Simulation summary

wurtzite-phase ZnO (10-10) surface without adsorbates, etch step SOCl2(g) → Cl (on 2 Zn) + SOCl (on 1 O and 1 Zn), with the surface's Zn-O formed, and Zn-O parted (SOCl2 breaking its S-Cl bond), computational cell spanning 1.34 nm² in the surface plane
functional: HSE06-D3(BJ)//r2SCAN+rVV10
remark: not checked against measurements; a lower product lies off this path
reaction energy (from the separated reactants to the product): -3.19 eV

the reaction CH3CHC* → CH2CHC* + H* on Al/Cu-terminated θ-CuAl2(101)
functional: optB88-vdW//rev-vdW-DF2
remark: not checked against measurements
reaction energy (each species adsorbed separately): 0.31 eV